Simulation summary

aqueous half-reaction [Co(C10H12N2O8)]⁻ + H2O + e⁻ ⇌ [Co(C10H12N2O8)(H2O)]²⁻, ligand, in any protonation state: ethylenediaminetetraacetate / r2SCAN-D4/SMD//B3LYP-D4 with no outer waters and a literature proton hydration energy (remark: the same calculation in ωB97M-V/SMD missed its lab check; the method's mean absolute error on like measurements is 0.26 V) / standard potential E° vs. SHE -0.63 V
Al(CH3)I2 on Al-terminated D0₂₃-ZrAl3(110) / detailed balance with unit sticking on r2SCAN+rVV10//rev-vdW-DF2 (remark: the same calculation in rev-vdW-DF2 missed its lab check on binding energies; some starts fell apart, so it may be short-lived) / log10 of the thermal desorption rate constant k_des in s⁻¹ at 200 °C -3.5 / log10 of the thermal desorption rate constant k_des in s⁻¹ at 300 °C 0.2 / log10 of the thermal desorption rate constant k_des in s⁻¹ at 400 °C 2.8